Calculated properties

| Crystal | Symmetry | Theory | Remark | Energy of mixing from InGa3PSb3 and InGa3PBi3 in the R3m structure [meV/atom] |
|---|---|---|---|---|
| InGa<sub>3</sub>PBiSb<sub>2</sub> | No. 8 | DFT-r2SCAN | doubtful: it includes the strain energy of another functional's geometry | 4.148 |